[rev-vdW-DF2] F–P bond scission of PF* to F* + P* over the Co/Si termination of CoSi2(110) (remark: not checked against measurements): ΔE of reaction with adsorbates at infinite separation = -1.24 eV
[r²SCAN+rVV10//rev-vdW-DF2] the reaction CH3C(CH2)NH2* → CH2C(CH2)NH2* + H* on Ni/Si-terminated NiSi(010) (axes b < a < c) (remark: not checked against measurements): ΔE of reaction with adsorbates at infinite separation = 0.17 eV
[rev-vdW-DF2] reaction CoO(EtCp)* → Co(EtCp)* + O* on Co(0001) (remark: this method puts whole depositions too far uphill): ΔE of reaction with adsorbates at infinite separation = 0.08 eV
[optB88-vdW//rev-vdW-DF2] reaction CHCHO* + O* → CHCO* + OH* on the Rh(100) surface (remark: not checked against measurements): ΔE of reaction with adsorbates at infinite separation = -0.13 eV
[rev-vdW-DF2//r²SCAN+rVV10] fluorinated (111) facet of bixbyite In2O3 carrying 3.4 F per square nanometre, ligand transfer F* + Hacac → acac* + HF, which hands acac to a top In atom (originally bonded to 3 O and 3 F), A = 1.78 nm² per surface cell (remark: not checked against measurements; the ligand ends on another atom): reaction energy from the most strongly bound state found to the separated products = 1.03 eV
[r²SCAN+rVV10//rev-vdW-DF2] the reaction CH2CHCH(CH2)O* → CH2CCH(CH2)O* + H* on Ir(100) (remark: not checked against measurements): ΔE of reaction with adsorbates at infinite separation = -0.13 eV
[rev-vdW-DF2] reaction Ru(dmbd)(CO)* → Ru(dmbd)* + CO* on Al/Ru-terminated RuAl(110), dmbd: 2,3-dimethylbutadiene (remark: this method puts whole depositions too far uphill): ΔE of reaction with adsorbates at infinite separation = -0.13 eV
[r²SCAN+rVV10] GaAs(110) (clean surface), etch step *GaCl2 + Cl2(g) → *GaCl2-Cl + Cl (on 1 As), where Cl is shared with Ga (Cl2 splitting its Cl-Cl bond; once the site has reacted with 2 Cl2), 1.35 nm² slab model (remark: not checked against measurements): reaction energy ΔEr (product relative to isolated reactants) = -3.23 eV